amorphous HfO2 with 6.7 OH per nm², Hf(NO3)4 adsorbed on a full inhibitor layer of aniline (bound by aniline + OH* → C6H6N* + H2O; 4.2 per nm²), 1.19 nm² cell | optB88-vdW//r2SCAN+rVV10 (remark: not checked against measurements; one patch of a glass that a learned potential made) | E$_{ads}$ of the molecule (negative = bound) -0.69 eV